Calculated properties

tetragonal YIr<sub>2</sub>Sn<sub>2</sub> (space group P4/nmm, tetragonal)
functional: r2SCAN
permittivity at 633 nm (ε1): 1.2
permittivity at 633 nm (ε2): 16

tetragonal VMnRu (space group I4mm, tetragonal)
functional: r2SCAN
permittivity at 633 nm (ε1): 6.7
permittivity at 633 nm (ε2): 39

monoclinic La<sub>2</sub>AgAl<sub>3</sub> (space group Cm, monoclinic)
functional: r2SCAN
permittivity at 633 nm (ε1): 1.2
permittivity at 633 nm (ε2): 23

tetragonal HfCd (space group P4/nmm, tetragonal)
functional: r2SCAN
permittivity at 633 nm (ε1): -2.9
permittivity at 633 nm (ε2): 27

La5Ge2C2 (space group Pbam)
functional: r2SCAN
permittivity at 633 nm (ε1): 5.7
permittivity at 633 nm (ε2): 20

orthorhombic LaAg<sub>2</sub>Zn (space group Cmcm, orthorhombic)
functional: r2SCAN
permittivity at 633 nm (ε1): -10
permittivity at 633 nm (ε2): 11

Ti3NbB4 (space group Pm)
functional: r2SCAN
permittivity at 633 nm (ε1): 8.3
permittivity at 633 nm (ε2): 20

tetragonal MgAg<sub>12</sub>In<sub>3</sub> (space group P4/mmm, tetragonal)
functional: r2SCAN
permittivity at 633 nm (ε1): -19
permittivity at 633 nm (ε2): 6.2

ScZn11Al (space group C2/m)
functional: r2SCAN
permittivity at 633 nm (ε1): -1.3
permittivity at 633 nm (ε2): 43

Y2NiSi3 (space group Fmmm)
functional: r2SCAN
permittivity at 633 nm (ε1): 4.0
permittivity at 633 nm (ε2): 19

pentlandite-type Co<sub>8</sub>FeS<sub>8</sub>
functional: r2SCAN
permittivity at 633 nm (ε1): 17
permittivity at 633 nm (ε2): 34

monoclinic Y<sub>3</sub>Te<sub>2</sub>Se (space group C2/m, monoclinic)
functional: r2SCAN+rVV10
permittivity at 633 nm (ε1): -3.8
permittivity at 633 nm (ε2): 5.5